ordered InSe0.5S0.5 [P3m1, #156], two-dimensional crystal, 1 layer by TPSS (remark: doubtful) => electron affinity 4.47 eV
ordered Ga0.5Al0.5Bi [P3m1, #156] by PBE+D3 (remark: doubtful) => density of states within about 0.2 eV of the Fermi level 0.036 states/eV per atom
CuS [Cmcm], (001) surface, 21.1 Å film by LDA => calculated band gap 0.00 eV
wurtzite AlAs, (10-10) slab, 7.0 Å film by PBE => electron affinity 3.77 eV [experiment: AlAs (F-43m): electron affinity = 3.5 eV (approximate value)]
InGaMgO4 (indium gallium magnesium oxide) [R3m, #160], neutral Ga vacancy, 28-atom cell by PBE => mean outward shift of the defect site's first shell of neighbours 0.151 Å, largest shift of a host atom 0.368 Å
Mo3TaS6Se2 [P3m1, #156], neutral Se antisite on the S site (site 1 of 6), 36-atom cell, from the pure elements by PBE+D3(BJ) => formation energy 0.48 eV
CsI (cesium iodide), (001) surface slab, about 8 Å thick, with K for the outermost Cs by HSE03 => ionization potential 6.27 eV
GaAs (gallium arsenide), (110) slab, 8.2 Å film by PBE => ionization potential 4.96 eV [experiment: ionisation energy = 5.5 eV (zinc blende, single crystal, (110) face, cleaved in UHV)]